We ran r²SCAN + spin-orbit coupling on Ni2 O7 Y2 (Fd-3m) and found that its valence spin splitting is 0.00 meV, its valence spin splitting coefficient α is 0.00 eV Å, its conduction spin splitting is 0.00 meV and its conduction spin splitting coefficient α is 0.00 eV Å.
We ran r²SCAN + spin-orbit coupling on O5 Pb2 Se1 (C2/m) and found that its valence spin splitting is 0.00 meV, its valence spin splitting coefficient α is 0.00 eV Å, its conduction spin splitting is 0.00 meV and its conduction spin splitting coefficient α is 0.00 eV Å.
We ran r²SCAN + spin-orbit coupling on In1 O6 Sc1 Tl2 (R3) and found that its valence spin splitting is 30 meV, its conduction spin splitting is 0.00 meV and its conduction spin splitting coefficient α is 0.06 eV Å.
We ran r²SCAN + spin-orbit coupling on As1 Cs2 In1 (Amm2) and found that its valence spin splitting is 70 meV, its conduction spin splitting is 11 meV and its conduction spin splitting coefficient α is 0.16 eV Å.
When C12H11CuIN3S2 (P-1) is calculated with r²SCAN + spin-orbit coupling, the valence spin splitting is 0.00 meV, the valence spin splitting coefficient α is 0.00 eV Å, the conduction spin splitting is 0.00 meV and the conduction spin splitting coefficient α is 0.00 eV Å.
When As2 Cs1 K1 P1 (Fmmm) is calculated with r²SCAN + spin-orbit coupling, the valence spin splitting is 0.00 meV, the valence spin splitting coefficient α is 0.00 eV Å, the conduction spin splitting is 0.00 meV and the conduction spin splitting coefficient α is 0.00 eV Å.
When Na3 Sb2 Sc1 Te6 (C2/m) is calculated with r²SCAN + spin-orbit coupling, the valence spin splitting is 0.00 meV, the valence spin splitting coefficient α is 0.00 eV Å, the conduction spin splitting is 0.00 meV and the conduction spin splitting coefficient α is 0.00 eV Å.
We ran r²SCAN + spin-orbit coupling on AgNbBr6 (R-3) and found that its valence spin splitting is 0.00 meV, its valence spin splitting coefficient α is 0.00 eV Å, its conduction spin splitting is 0.00 meV and its conduction spin splitting coefficient α is 0.00 eV Å.
When PbHf(AsO4)2 (C2/m) is calculated with r²SCAN + spin-orbit coupling, the valence spin splitting is 0.00 meV, the valence spin splitting coefficient α is 0.00 eV Å, the conduction spin splitting is 0.00 meV and the conduction spin splitting coefficient α is 0.00 eV Å.
When Pd1 Se3 Sn1 (C2/m) is calculated with r²SCAN + spin-orbit coupling, the valence spin splitting is 0.00 meV, the valence spin splitting coefficient α is 0.00 eV Å, the conduction spin splitting is 0.00 meV and the conduction spin splitting coefficient α is 0.00 eV Å.
When Cd1 Na1 O4 V1 (Cmcm) is calculated with r²SCAN + spin-orbit coupling, the valence spin splitting is 0.00 meV, the valence spin splitting coefficient α is 0.00 eV Å, the conduction spin splitting is 0.00 meV and the conduction spin splitting coefficient α is 0.00 eV Å.
When La3 O12 Sc5 (Ia-3d) is calculated with r²SCAN + spin-orbit coupling, the valence spin splitting is 0.00 meV, the valence spin splitting coefficient α is 0.00 eV Å, the conduction spin splitting is 0.00 meV and the conduction spin splitting coefficient α is 0.00 eV Å.
When C7H8N2O4S (P-1) is calculated with r²SCAN + spin-orbit coupling, the valence spin splitting is 0.00 meV, the valence spin splitting coefficient α is 0.00 eV Å, the conduction spin splitting is 0.00 meV and the conduction spin splitting coefficient α is 0.00 eV Å.
When Bi1 La3 Na4 S8 (R-3m) is calculated with r²SCAN + spin-orbit coupling, the valence spin splitting is 0.00 meV, the valence spin splitting coefficient α is 0.00 eV Å, the conduction spin splitting is 0.00 meV and the conduction spin splitting coefficient α is 0.00 eV Å.
We ran r²SCAN + spin-orbit coupling on Cd2 F9 Mg1 Tl3 (P-3m1) and found that its valence spin splitting is 0.00 meV, its valence spin splitting coefficient α is 0.00 eV Å, its conduction spin splitting is 0.00 meV and its conduction spin splitting coefficient α is 0.00 eV Å.
When Zn2GaSbO6 (R3) is calculated with r²SCAN + spin-orbit coupling, the valence spin splitting is 7 meV, the valence spin splitting coefficient α is 0.07 eV Å and the conduction spin splitting is 0.00 meV.
We ran r²SCAN + spin-orbit coupling on O'-form P2O5 and found that its valence spin splitting is 0.00 meV, its valence spin splitting coefficient α is 0.00 eV Å, its conduction spin splitting is 0.00 meV and its conduction spin splitting coefficient α is 0.00 eV Å.
When Al1 Cl1 I2 (Cm) is calculated with r²SCAN + spin-orbit coupling, the valence spin splitting is 5 meV, the valence spin splitting coefficient α is 0.23 eV Å, the conduction spin splitting is 10 meV and the conduction spin splitting coefficient α is 0.47 eV Å.
We ran r²SCAN + spin-orbit coupling on C2H10ClN2O2P (P21) and found that its valence spin splitting is 9 meV and its conduction spin splitting is 0.00 meV.
We ran r²SCAN + spin-orbit coupling on Hf1 Mg1 O6 Sc2 (R3) and found that its valence spin splitting is 27 meV and its conduction spin splitting is 29 meV.
We ran r²SCAN + spin-orbit coupling on F8 K2 Pb3 (C2/m) and found that its valence spin splitting is 0.00 meV, its valence spin splitting coefficient α is 0.00 eV Å, its conduction spin splitting is 0.00 meV and its conduction spin splitting coefficient α is 0.00 eV Å.
We ran r²SCAN + spin-orbit coupling on RbAlTi2O6 (C2/c) and found that its valence spin splitting is 0.00 meV, its valence spin splitting coefficient α is 0.00 eV Å, its conduction spin splitting is 0.00 meV and its conduction spin splitting coefficient α is 0.00 eV Å.
We ran r²SCAN + spin-orbit coupling on Cs3 O6 Se2 Tl1 (P-3m1) and found that its valence spin splitting is 0.00 meV, its valence spin splitting coefficient α is 0.00 eV Å, its conduction split off energy is 0.66 eV, its conduction spin splitting is 0.00 meV and its conduction spin splitting coefficient α is 0.00 eV Å.
We ran r²SCAN + spin-orbit coupling on C12H19Cl3N2O (P1) and found that its valence spin splitting is 0.00 meV and its conduction spin splitting is 0.00 meV.
When Cl4 H3 K1 (R-3c) is calculated with r²SCAN + spin-orbit coupling, the valence spin splitting is 0.00 meV, the valence spin splitting coefficient α is 0.00 eV Å, the conduction spin splitting is 0.00 meV and the conduction spin splitting coefficient α is 0.00 eV Å.
When C16H12 (P21/c) is calculated with r²SCAN + spin-orbit coupling, the valence spin splitting is 0.00 meV, the valence spin splitting coefficient α is 0.00 eV Å, the conduction spin splitting is 0.00 meV and the conduction spin splitting coefficient α is 0.00 eV Å.
We ran r²SCAN + spin-orbit coupling on As2 Ba4 S1 (Fd-3m) and found that its valence spin splitting is 0.00 meV, its valence spin splitting coefficient α is 0.00 eV Å, its conduction spin splitting is 0.00 meV and its conduction spin splitting coefficient α is 0.00 eV Å.
We ran r²SCAN + spin-orbit coupling on Cl6 Pb1 Rb2 Sn1 (P21/c) and found that its valence spin splitting is 0.00 meV, its valence spin splitting coefficient α is 0.00 eV Å, its conduction spin splitting is 0.00 meV and its conduction spin splitting coefficient α is 0.00 eV Å.
We ran r²SCAN + spin-orbit coupling on La2SiBr2 (P-3m1) and found that its valence spin splitting is 0.00 meV, its valence spin splitting coefficient α is 0.00 eV Å, its conduction spin splitting is 0.00 meV and its conduction spin splitting coefficient α is 0.00 eV Å.
We ran r²SCAN + spin-orbit coupling on Cl6 K1 Na2 Tl1 (R3) and found that its valence spin splitting is 19 meV, its valence spin splitting coefficient α is 0.09 eV Å and its conduction spin splitting is 0.00 meV.
When Ga2 Sb1 Se4 (P4/nnc) is calculated with r²SCAN + spin-orbit coupling, the valence spin splitting is 0.00 meV, the valence spin splitting coefficient α is 0.00 eV Å, the conduction spin splitting is 0.00 meV and the conduction spin splitting coefficient α is 0.00 eV Å.
We ran r²SCAN + spin-orbit coupling on Al1 Bi3 Te6 (Cmc21) and found that its valence spin splitting is 69 meV, its valence spin splitting coefficient α is 1.0 eV Å, its conduction spin splitting is 79 meV and its conduction spin splitting coefficient α is 1.2 eV Å.